Task: estimate the PBEsol on HSE06 geometries result for a fluorine dopant on an oxygen site paired with a sulfur dopant on an oxygen site in alpha-quartz O<sub>2</sub>Si (P3<sub>2</sub>21) (charge 0, spin 1/2, about C1 symmetry, nucleus: S with 2 Si at 2.07 to 2.11 Å, part of the defect, 2.11 Å from the atom with the most spin) (remark: this charge is never the stable one).
Answer: ³³S quadrupolar coupling constant C<sub>Q</sub> 20.5 MHz and net spin within the atom's Voronoi cell 0.134 electrons

Q: What does DD-PBE0 on HSE06 geometries give for a sulfur dopant on a carbon site paired with a sulfur dopant on a carbon site in 4H-CSi (4H polytype, charge +1, spin 1/2, on the hexagonal site of C and the quasi-cubic site of C, about Cs symmetry, nucleus: S with 4 Si at 2.12 to 2.29 Å, part of the defect, 2.29 Å from the atom with the most spin)?
A: The ³³S quadrupolar coupling constant C<sub>Q</sub> is 4.14 MHz and the net spin within the atom's Voronoi cell is 0.019 electrons.